Task: estimate the r2SCAN with a full core hole result for the O atom (of those within 4 Å) whose 1s level changes most at an O vacancy (charge +2) in amorphous InGaZnO4 (remark: such values missed their lab check; a learned potential made the glass; some sites include a lasting rearrangement of the glass).
Answer: O K-edge onset shift relative to the same atom without the defect, averaged over the 3 sites bonded to 2 Ga and 2 Zn -0.25 eV, O K-edge onset shift relative to the same atom without the defect, averaged over the 4 sites bonded to 2 In and 1 Ga -0.39 eV, shift of the onset of the O K-edge absorption (relative to the same atom without the defect, mean over the 9 sites where it's bonded to 2 In, 1 Ga and 1 Zn) 0.04 eV, O K-edge onset shift relative to the same atom without the defect, averaged over the 6 sites bonded to 3 In and 1 Ga 0.02 eV, O K-edge onset shift relative to the same atom without the defect, averaged over the 4 sites bonded to 3 In and 1 Zn -0.26 eV and O K-edge onset shift relative to the same atom without the defect, averaged over the 6 sites bonded to 1 In and 2 Ga 0.17 eV

Task: estimate the rev-vdW-DF2 result for the reaction Ru(hfac)* → Ru(CF3C(O)CC(CF3)O)* + H* on Ru(0001) (hfac: hexafluoroacetylacetonate) (remark: this method missed its lab check).
Answer: intrinsic activation energy of the surface step, from the adsorbed reactant 0.37 eV

Task: estimate the r2SCAN ΔSCF on r2SCAN+rVV10 geometries result for a C atom (in CH2O2; bonded to H and 2 O, and to C of the surface) of reacted HCOOH (turned into C2H5O2 (with CH3 from the slab, on Si)) on amorphous SiO2 with 2.1 OSiMe3 and 2.1 OH per nm² (coverage 0.69 per nm²) (remark: not checked against measurements; one small patch, and a learned potential made the glass; the surface is metastable, as it has a lower form; other products may be lower).
Answer: C 1s XPS chemical shift with respect to C bound to H and 2 O in gas-phase HCOOH -3.08 eV, initial-state part of the C 1s shift (relative to C bonded to H and 2 O in gaseous HCOOH) -1.34 eV and final-state (screening) part of the C 1s shift (relative to C bonded to H and 2 O in gaseous HCOOH) -1.74 eV

Q: What does r2SCAN+rVV10 give for AlCl3 adsorbate on a bare m-HfO2(001) slab (coverage 0.95 per nm², intact) (remark: the surface is metastable, as it has a lower form; at best metastable, as a reacted form is lower in r2SCAN+rVV10)?
A: The adsorbate net charge from Bader analysis is 0.20 e and the vacuum level shift upon adsorption is 0.88 eV.